Simulation summary

| formula | space group | system | method | remark | result |
|---|---|---|---|---|---|
| amorphous SiO<sub>2</sub> slab bearing 4.1 OH per square nanometer of surface | - | band of the rock of CH2 bonded to C and Si (the higher in wavenumber of 2 such; one mode per cell) at the reacting site after the step O-H* + Si(nPr)(OMe)3 → O-Si(nPr)(OMe)2* + MeOH, supercell cross-section 1.5 nm² | PBEsol | such values missed their lab check in r2SCAN+rVV10; one small patch, and a learned potential made the glass; the product may have lower forms | harmonic vibrational frequency 794 1/cm |
| 4H-SiC | P63mc | C on Si's site next to interstitial C, 4H polytype, charge +2, Cs symmetry, local vibrational mode: the 2nd highest of 5 | HSE06 at r2SCAN's lattice | - | harmonic frequency 1193 1/cm |
| amorphous Ta<sub>2</sub>O<sub>5</sub> slab bearing 4.7 OH per square nanometer of surface | - | band of the torsion of OH bonded to Ta (mixed with the Ta-O stretch of OH bonded to Ta; one mode per cell), supercell cross-section 1.3 nm² | r2SCAN+rVV10 | such values missed their lab check in r2SCAN+rVV10; one small patch, and a learned potential made the glass | harmonic vibrational frequency 675 1/cm; vibrational wavenumber in the harmonic approximation with hydrogen exchanged for deuterium 491 1/cm |
| β-Si3N4(0001) with 6.0 NH2 and 6.0 NH per nm² | - | band of the rock of NH2 bonded to Si (the lower in wavenumber of 2 such; one mode per cell) at the reacting site after the step N-H* + HfCp(NMe2)3 → N-Hf(C5H5)(NMe2)2* + HNMe2, 1.5 nm² cell | PBEsol | such values missed their lab check in r2SCAN+rVV10; the product may have lower forms; less sure, as it couples to atoms that were held | harmonic vibrational frequency 840 1/cm |
| pristine Ru(0001) slab | - | band of the antisymmetric deformation of CH3 bonded to three Ru (the higher in wavenumber of 2 such; one mode per cell) at the reacting site before the step Me* + H* → CH4 (earlier: CH4 dissociates at a bond to H), supercell cross-section 1.0 nm² | PBEsol | such values missed their lab check in r2SCAN+rVV10 | harmonic vibrational frequency 1267 1/cm |
| diamond-cubic Ge | #227 | substitutional P complexed with substitutional N, at the measured lattice, charge 0, C3v symmetry, local vibrational mode: the 2nd highest of 3, 2-fold degenerate | RPBE | - | harmonic vibrational frequency (64-site supercell, single k-point) 351 1/cm |
| hexagonal GaN | - | H interstitial complexed with an As-for-N substitution, charge +1, Cs symmetry, local vibrational mode: the highest of 4, mainly a stretch of N-H | r2SCAN | - | harmonic frequency 3136 1/cm; harmonic vibrational frequency (72-site supercell, single k-point) 3077 1/cm; harmonic wavenumber with deuterium substituted for the hydrogen atom of the defect 2291 1/cm; harmonic vibrational frequency with one ¹⁴N atom 1.03 Å from the defect's H replaced by ¹⁵N 3130 1/cm |
| hydroxylated monoclinic HfO2(001), with 7.6 bridging OH per nm² | - | gain peak (mostly the umbrella of CH3 bonded to Si) in the infrared difference spectrum (after less before, reacting groups only, field normal to the surface, 20 cm-1 line width) of the step O-H* + SiMe3(NMe2) → O-SiMe3* + HNMe2, 1.1 nm² cell | r2SCAN+rVV10 | such values missed their lab check in r2SCAN+rVV10; the product may have lower forms | harmonic vibrational frequency 1262 1/cm |
| gaseous AuBr2 | - | name: gold dibromide | ωB97X-D3(BJ) | - | harmonic frequency 1 of 4 (lowest to highest) 35 1/cm; harmonic frequency 2 of 4 (lowest to highest) 60 1/cm; harmonic frequency 3 of 4 (lowest to highest) 244 1/cm; harmonic frequency 4 of 4 (lowest to highest) 308 1/cm |
| gaseous CoOI2 | - | name: diiodooxocobalt | ωB97X-D3(BJ) | a ground state's spin is unsure | harmonic frequency 1 of 6 (lowest to highest) 90 1/cm; harmonic frequency 2 of 6 (lowest to highest) 94 1/cm; harmonic frequency 3 of 6 (lowest to highest) 103 1/cm; harmonic frequency 4 of 6 (lowest to highest) 176 1/cm; harmonic frequency 5 of 6 (lowest to highest) 214 1/cm; harmonic frequency 6 of 6 (lowest to highest) 838 1/cm |
| c-Si | - | F interstitial complexed with substitutional Bi, charge 0, C3v symmetry, local vibrational mode: the only one, mainly a stretch of Si-F | r2SCAN | - | harmonic frequency 571 1/cm; harmonic vibrational frequency (64-site supercell, single k-point) 575 1/cm; harmonic wavenumber for ²⁸Si → ³⁰Si substitution at a site 1.72 Å from the F atom of the defect 565 1/cm |
| monoclinic ZrO2 | P21/c | C on O's site next to C on O's site, charge 0, at a 4-fold site of O and a 3-fold site of O, C1 symmetry, local vibrational mode: the only one, mainly a stretch of C-C | HSE06 at r2SCAN's lattice | its lab check passed, but had no case like this | harmonic frequency 1394 1/cm |
| gaseous ICl2 | - | name: iodine dichloride | ωB97X-D3(BJ) | - | harmonic frequency 1 of 3 (lowest to highest) 102 1/cm; harmonic frequency 2 of 3 (lowest to highest) 288 1/cm; harmonic frequency 3 of 3 (lowest to highest) 331 1/cm |
| molybdenite (MoS<sub>2</sub>) | #194 | H interstitial complexed with a Cl-for-S substitution, 2H polytype, at the measured lattice, charge 0, Cs symmetry, local vibrational mode: the 2nd highest of 5, a bend or wag of H across its bonds to Mo and Cl | PBEsol | - | harmonic frequency 712 1/cm |
| wurtzite ZnO | - | F-for-O substitution complexed with a Cu-for-Zn substitution, charge +1, Cs symmetry, local vibrational mode: the highest of 2, in a phonon gap | PBEsol at r2SCAN's lattice | its lab check passed, but had no case like this | harmonic frequency 284 1/cm |
| C | Fd-3m | interstitial C next to interstitial H, charge +1, Cs symmetry, local vibrational mode: the 3rd highest of 6 found about its light atoms, a bend or wag of H across its bond to C | RPBE at r2SCAN's lattice | - | harmonic frequency 1786 1/cm |